Within r2SCAN+U, Na2BaNpCl8 (P2/m) is found to have a Cl 3p-band center vs. VBM (occupied states) of -1.85 eV.